{"formula": "monoclinic Cu2HgSnS2Te2", "sg": "C2, no. 5", "xc": "PET-OMAD-S (machine-learned potential)", "B_0 [GPa]": 58}
{"formula": "cubic ordered Ti0.5Zr0.5Mo2", "sg": "F-43m, no. 216", "xc": "DFT (r2SCAN)", "cell volume per atom [A^3/atom]": 18}